DFT results

We ran DFT (PBE) on ZrMoN2 [P-6m2] (+1.5% biaxial strain in the (0001) plane) and found that its density of states within about 0.2 eV of the Fermi level is 0.262 states/eV per atom, its mean Fermi velocity is 2.165 10⁵ m/s, its energy relative to the unstrained cell is 8.147 meV/atom and its mean in-plane stress, positive in tension is 7.867 GPa.
We ran r2SCAN meta-GGA on Mg2CdZnO4 [Pm] ((001)-plane biaxial strain: +2%, cell clamped out of plane) and found that its theoretical smallest direct gap is 1.640 eV.
We ran HSE06@PBE on a two-dimensional crystal of GeSb2Te4 (GST124) and found that its theoretical band gap is 0.99 eV.
When Cu2CdSnO4 [P-3m1] (uniaxial [1-100] strain of -2%) is calculated with DFT (PBEsol) (remark: doubtful), the net moment is 0.07 μB per atom.